SOGGA run on ordered AlAs₀.₈₇₅Sb₀.₁₂₅ (I4̄2m) finished: hole eff. mass (directional harmonic avg.) = 0.238 mₑ
HSE06+D3 run on Hf₂Sn₃S₆Se₄ (P3m1), at 2 gigapascals finished: relative volume change = -6.959 %
HSE run on ordered Mg₀.₂₅Hg₀.₇₅S (R3m), +2.4% (0001) biaxial strain finished: cell volume per atom = 25.9 A^3/atom
GGA-PBEsol run on BaCu₂P₂ (P4/nmm), +1.5% (001) biaxial strain finished: DOS near E_F (about ±0.2 eV) = 0.392 states/eV per atom, half-trace of the in-plane stress tensor (compression negative) = 2.141 GPa